{"compound": "bare Ge(100), with buckled dimers (p(2×2))", "system": "C atom (in C8H13Pt; bonded to 3 C and Pt) of reacted Pt(MeCp)Me3 (split into C8H13Pt (on Ge) and CH3 (on Ge)), coverage 0.78 per nm²", "method": "r2SCAN+rVV10", "remark": "other products may be lower", "shortest C–C bond length [Å]": 1.42, "largest bond length d(C–C) [Å]": 1.49, "length of the C–Pt bond [Å]": 2.40, "z coordinate relative to the highest non-hydrogen atom of the slab without adsorbate [Å]": 3.3}
{"compound": "NH2/NH-terminated a-Si3N4 (4.3 NH2 nm⁻², 4.3 NH nm⁻²)", "system": "C atom (in a molecule with no bond to the surface; bonded to 3 C and Ru; one of 2 alike) of intact adsorbed Ru(EtCp)2, coverage 0.86 × 10¹⁴ cm⁻²", "method": "r2SCAN+rVV10", "remark": "one small patch, and a learned potential made the glass; the surface is metastable, as it has a lower form", "shortest C–C bond length [Å]": 1.43, "largest bond length d(C–C) [Å]": 1.50, "length of the C–Ru bond [Å]": 2.19, "z coordinate relative to the highest non-hydrogen atom of the slab without adsorbate [Å]": 2.3}
{"compound": "bare non-crystalline Al2O3", "system": "C atom (bonded to 2 C and O, and to O of the surface) of intact adsorbed acetylacetone (enol), coverage 0.90 × 10¹⁴ cm⁻²", "method": "r2SCAN+rVV10", "remark": "one small patch, and a learned potential made the glass; at best metastable, as a reacted form is lower", "shortest C–C bond length [Å]": 1.49, "largest bond length d(C–C) [Å]": 1.51, "length of the C–O bond [Å]": 1.50, "adsorbate–surface C–O bond length [Å]": 1.43, "z coordinate relative to the highest non-hydrogen atom of the slab without adsorbate [Å]": 1.3}